Crystal & Space group & Method & Absorption of a small sphere in water (400 to 700 nm) [μm²/μm³] & Absorption of a small sphere in water (700 to 1350 nm) [μm²/μm³] \\
\hline
SrGaSn3 & C2/m & DFT-r2SCAN & 11 & 3.2 \\